Calculated properties

We ran r2SCAN meta-GGA on AlZnPd2Sr2 (Ibam, orthorhombic) and found that its interband ε2 (3 eV) is 6.3 and its interband ε2 (5 eV) is 2.9.

When Ca2Ni2Au (Immm) is calculated with r2SCAN meta-GGA, the field gradient Vzz (Ca) is -2.33 ×10²¹ V/m², the field gradient's asymmetry (Ca) is 0.57, the quadrupole coupling size (Ca) is 2.30 MHz, the highest NQR line (Ca) is 0.475 MHz, the field gradient Vzz (Ni) is 2.10 ×10²¹ V/m² and the field gradient's asymmetry (Ni) is 0.24.